Simulation summary

Compound & Space group & Case & Theory & Remark & Result \\
\hline
monoclinic HfO2 & P21/c & P on O's site, on the O site with 3 Hf neighbours at a mean 2.08 Å, net spin 1 μB at charge +6 and 0 μB at charge +5, in a metastable form at charge +5 & HSE06 hybrid DFT & it has rearranged away from the named sites; one charge is never the lowest (negative U); an unsure charge correction; the host also self-traps holes; such energies were too low in their lab check & E$_{opt}$ (vertical), hole photoionization to the valence band from charge +6 3.58 eV \\
β-Ga2O3 & C2/m & Te on O's site, on the O site with 4 Ga neighbours at a mean 2.01 Å, net spin 0 μB at charge +6 and 1 μB at charge +5, in a metastable form at charge +5 & HSE06 hybrid DFT & it has rearranged away from the named sites; the same atoms are lower as another defect; one charge is never the lowest (negative U); an unsure charge correction; such energies were too low in their lab check & vertical photoionization energy for electron emission from charge state +5 4.20 eV \\
α-quartz silica & - & N in an interstitial position, total spin moment of 1 μB in the -2 charge state and 0 μB in the -3 charge state, with a metastable structure in the -3 charge state & DD-r²SCAN & one charge is never the lowest (negative U); an unsure charge correction; such values missed their lab check & vertical photoionization energy for electron emission from charge state -3 4.18 eV; vertical photoluminescence energy for hole capture at charge -3 6.40 eV \\
α-alumina & R-3c, rhombohedral & Cr dopant on an Al site, total magnetization (μB): 4 for q = -1, 5 for q = -2 & HISS & such values missed their lab check & vertical photoionization energy for electron emission from charge state -2 2.77 eV; vertical photoluminescence energy for hole capture at charge -2 6.67 eV \\
beta-silicon nitride & - & Ge dopant on a Si site, total magnetization (μB): 1 for q = -1, 0 for q = -2 & HISS & one charge is never the lowest (negative U); it has rearranged away from the named sites; such values missed their lab check & vertical photoionization energy for electron emission from charge state -2 4.08 eV; vertical photoluminescence energy for hole capture at charge -2 2.55 eV \\
m-zirconia & - & Re dopant on a Zr site, total magnetization (μB): 1 for q = -4, 0 for q = -5 & HSE06 hybrid DFT & one charge is never the lowest (negative U); such energies were too low in their lab check & vertical photoionization energy for electron emission from charge state -5 1.23 eV \\
hexagonal gallium nitride & - & Ta dopant on a Ga site, total magnetization (μB): 0 for q = +2, 1 for q = +1 & DD-r²SCAN & such values missed their lab check & vertical photoionization energy for electron emission from charge state +1 1.24 eV; vertical photoluminescence energy for hole capture at charge +1 2.45 eV \\
InGaZnO$_4$ (IGZO) & P2/m, monoclinic & O interstitial, cation-ordered structure, total magnetic moment 1 μB for q = -1 and 0 μB for q = -2 & DD-r²SCAN & one charge is never the lowest (negative U); such values missed their lab check & vertical photoionization energy for electron emission from charge state -2 2.59 eV; vertical photoluminescence energy for hole capture at charge -2 1.50 eV \\
4H-silicon carbide & - & F dopant on a C site, at the k site of C, total magnetic moment 0 μ_B for q = +1 and 1 μ_B for q = 0 & r2SCAN meta-GGA & such energies were too low in their lab check & vertical photoionization energy for electron emission from charge state 0 0.96 eV; vertical photoluminescence energy for hole capture at charge 0 1.65 eV \\